## amorphous Si2N2O with one added Ca atom, charge state 0, averaged over cells
r2SCAN meta-GGA results
remark: a learned potential made the glass
Bader charge of Ca at the highest-energy point of the migration path: 1.49 e
total spin moment at the transition state (TS) of the hop: 0.0 μ_B
distance from Ca to its nearest atom at the transition state of migration: 2.16 Å
saddle-point strain energy of the amorphous network during migration: 5.74 eV

## CaF2 (Fm-3m), H at an interstitial site complexed with La replacing Ca, charge 0, atom: Ca with 8 F at 2.34 to 2.42 Å, 2.7 Å from the defect
r2SCAN meta-GGA results
ground-state q_Bader(Ca): 1.69 e
change in Ca Bader charge relative to the perfect crystal: 0.00 e

## PtAl2 (Fm-3m), Ca migration by the vacancy mechanism, on Al's site, paired with a vacancy of Al
r2SCAN meta-GGA results
Bader charge of Ca in the lowest-energy configuration: 1.40 e
local magnetic moment on Ca in the most stable configuration: 0 μ_B
ground-state relaxation volume: 4.2 Å3
closest Ca-Pt contact in the lowest-energy structure: 2.65 Å
closest Ca-Al contact in the lowest-energy structure: 3.31 Å

## Ti2AlN (P63/mmc), vacancy-assisted Ca migration, substitutional on the Al site, paired with V_Al
r2SCAN meta-GGA results
Bader charge of Ca in the lowest-energy configuration: 1.03 e
local magnetic moment on Ca in the most stable configuration: 0 μ_B
ground-state relaxation volume: 10.7 Å3
closest Ca-Ti contact in the lowest-energy structure: 2.65 Å
closest Ca-Al contact in the lowest-energy structure: 2.90 Å